Simulation summary

Task: estimate the PET-OMat-S (machine-learned potential) result for the Au_Hg defect in Ag2HgSnSSe3 [Cm] (substitution level 1/4).
Answer: substitution energy 0.72 eV

Task: estimate the HSE06 hybrid DFT result for a substitutional phosphorus impurity at the nitrogen site (next to 3 W and 3 Y) in YWN$_2$ [Pnma] (1 in 16).
Answer: substitution energy 2.58 eV